Computed values

Calculations on a sheet of Bi1 F1 S2 Sr1 (#129) (thickness of 2 layers) with r²SCAN+D3(BJ) yield an ionization energy of 5.3 eV.
With DFT-PBEsol, we obtain for the As1 In2 P1(110) surface (#122) (d_slab = 17.2 Å) an ionization energy of 4.9 eV.
Calculations on a sheet of Mo2 S6 W1 (#8) (thickness of 2 layers) with PBE+D3(BJ) (remark: doubtful) yield an ionization energy of 5.4 eV.
Calculations on the Au1 O2 Sc1(10-10) surface (#194) (d_slab = 13.9 Å) with DFT-PBEsol yield an ionization energy of 5.2 eV.
With LAK, we obtain for the Ag1 K2 S4 Ta1(010) surface (#70) (d_slab = 16.9 Å) an ionization energy of 5.3 eV.
With PBE0@PBE, we obtain for a sheet of S1 Se1 Sn1 (#156) (layer number N = 1) (remark: doubtful) an ionization energy of 7.2 eV.
With rVV10, we obtain for a sheet of Bi5SbTe9 (Cm) (2 layers) an ionization energy of 5.2 eV.
Calculations on the Hg2 Se1 Te1(11-20) surface (#156) (d_slab = 11.2 Å) with DFT-PBEsol yield an ionization energy of 5.1 eV.
With DFT-HSE06, we obtain for the Cu1 S2 Sc1(11-20) surface (#156) (d_slab = 7.5 Å) an ionization energy of 5.8 eV.
Calculations on a sheet of S4 Se2 W3 (#8) (layer number N = 1) with LAK (remark: doubtful) yield an ionization energy of 5.4 eV.
Calculations on a sheet of α-SnO (thickness of 4 layers) with vdW-DF-C09 yield an ionization energy of 4.1 eV. In the lab, SnO (P4/nmm) shows an ionisation energy of 4.65 eV (film, p-type, measured in air, photoelectron spectroscopy in air).
With PBE+D4, we obtain for the As2 Ga1 In2 N1(100) surface (#44) (d_slab = 7.7 Å) an ionization energy of 4.9 eV.
Calculations on the Ga2 N1 P1(11-20) surface (#156) (d_slab = 7.0 Å) with DFT-r2SCAN yield an ionization energy of 5.5 eV.
Calculations on the Mg1 O2 Zn1(11-20) surface (#187) (d_slab = 3.5 Å) with DFT-PBEsol yield an ionization energy of 4.9 eV.
Calculations on the Ba1 C2 Mg1 O6(11-20) surface (#166) (d_slab = 10.2 Å) with DFT-PBE yield an ionization energy of 6.4 eV.
Calculations on a sheet of delta-GaSe (P63mc) (3 layers) with r²SCAN+D3(BJ)-ATM yield an ionization energy of 5.6 eV. Experiment gives GaSe (phase not stated) an ionisation energy of 5.4 eV.